Calculated properties

| Compound | Space group | Method | Result |
|---|---|---|---|
| orthorhombic InPdMg | Pnma | r²SCAN | ρ × λ (worst axis) 15.4 ×10⁻¹⁶ Ω m² |
| 3R-NiAgO₂ | R3̄m | HSE06 | computed band gap 0.1 eV |
| monoclinic Co₂AgRbCl₆ | C2/c | r²SCAN+U+rVV10 | shortest Co–Cl bond length 2.23 Å; shortest Ag–Cl bond length 2.70 Å; shortest Rb–Cl bond length 3.23 Å |
| hexagonal Sn₃PdRh₂Sc₃ | P6̄2m | r²SCAN | principal component of the electric field gradient at the palladium site 8.13 ×10²¹ V/m²; asymmetry parameter η of the Pd EFG tensor 0.00; magnitude of the Pd quadrupole coupling constant 130 MHz; highest nuclear quadrupole resonance frequency of palladium 38.9 MHz; principal component of the electric field gradient at the tin site 14.7 ×10²¹ V/m²; asymmetry parameter η of the Sn EFG tensor 0.91 |
| hexagonal Cu₂La | P6/mmm | r²SCAN | unscreened intraband plasma energy 5.24 eV; smallest principal value of unscreened ħω_p 4.37 eV; lowest bulk plasmon energy 6.09 eV; Q_LSP (−ε′/ε″) at 633 nm 1.8; solar absorptance at zero transmittance 32 %; daylight transmittance of a 10 nm film 51 % |
| rhombohedral Ag₁₇Ca₂ | R3̄m | r²SCAN | mean atomic volume 20 Å³ per atom |
| LiHg2Cl5 | P1 | r²SCAN+rVV10 | energy separation ΔE to the next valence band 0.06 eV |
| ZnMn3(P2O7)2 | P21/c | r²SCAN+U | shear modulus of elasticity 41.3 GPa; Young modulus 108 GPa; Poisson's ratio (μ) 0.30; density 3.87 g cm⁻³; K 81.6 GPa; universal anisotropy index A^U 0.73 |
| cubic perovskite VBaO₃ | - | r²SCAN+U | intraband plasma frequency 3.11 eV; rms electron group velocity at EF 3.92 ×10⁵ m/s; λ × ρ0 19.9 ×10⁻¹⁶ Ω m²; spin polarisation of the current 100 % |
| SrZn2InAl | I4mm | r²SCAN | number of 3p electrons per aluminum atom in filled states 3.1; occupied Al 3p band centre relative to EF -2.36 eV |
| Sr3GeO5 | P4/ncc | r²SCAN | energy separation ΔE to the next valence band 0.00 eV |
| Y3Sc5 | Pmm2 | r²SCAN | average partial charge on yttrium by Bader partitioning 0.23 e; average partial charge on scandium by Bader partitioning -0.08 e |
| monoclinic CuLaGe₃ | P2/m | r²SCAN | R(450 nm) 55 %; R(550 nm) 55 %; R(633 nm) 57 %; R(650 nm) 58 % |
| orthorhombic In₂ZnMg₃ | Ibam | r²SCAN | R(450 nm) 80 %; R(550 nm) 78 %; R(633 nm) 75 %; R(650 nm) 75 % |
| orthorhombic SnPd₆Ca₅ | Immm | r²SCAN | volume-normalized absorption cross section of a small nanosphere in water (400–700 nm) 35 μm²/μm³; volume-normalized absorption cross section of a small nanosphere in water (700–1350 nm) 4.9 μm²/μm³ |
| hexagonal MnTiC | P6̄2m | r²SCAN | elastic tensor component C11 582 GPa; elastic tensor component C12 181 GPa; elastic tensor component C13 148 GPa; elastic tensor component C33 573 GPa; elastic tensor component C44 223 GPa |
| monoclinic Ag₂Pd₃Y₂ | C2/m | r²SCAN | number of 4d electrons per yttrium atom in filled states 1.9; occupied Y 4d band centre relative to EF -2.60 eV; number of 4d electrons per palladium atom in filled states 9.4; occupied Pd 4d band centre relative to EF -3.04 eV; number of 4d electrons per silver atom in filled states 9.8; occupied Ag 4d band centre relative to EF -4.95 eV |
| Pd5AgTe | P4/mmm | r²SCAN | ρ × λ (worst axis) 17.1 ×10⁻¹⁶ Ω m² |
| hexagonal SnIn₅Sr₃Ba₂ | P6̄m2 | r²SCAN | compression modulus 32 GPa |
| monoclinic FeCsP₂O₇ | P2₁/c | r²SCAN+U | slope of Eg versus pressure 40.8 meV/GPa; computed volume deformation potential of the band gap aV -2.52 eV; computed slope of the minimum direct gap vs. ln(V/V0) -2.59 eV; normalized volume derivative of the magnetic moment, (V/M)(dM/dV) 0.00; K 61.7 GPa |
| triclinic BaSc₂P₄O₁₄ | P1̄ | r²SCAN | hole mass mh at 42° off the b-axis 4.9 mₑ; mh* (35° from c) 10 mₑ; hole effective mass mh* at 33° from the b* axis 12 mₑ |
| tetragonal PtY₅S₄ | I4/mmm | r²SCAN | shortest Y–S bond length 2.77 Å; shortest Y–Pt bond length 2.78 Å |
| rhombohedral PbAl₃B₄O₁₂ | R32 | r²SCAN | number of 6s electrons per lead atom in filled states 1.5; occupied Pb 6s band centre relative to EF -6.06 eV; number of 6p electrons per lead atom in filled states 0.9; occupied Pb 6p band centre relative to EF -4.60 eV; number of 3p electrons per aluminum atom in filled states 0.7; occupied Al 3p band centre relative to EF -5.67 eV |
| Rb2NaAl3F12 | R-3m | r²SCAN | formation energy from the elements -3.6 eV atom⁻¹ |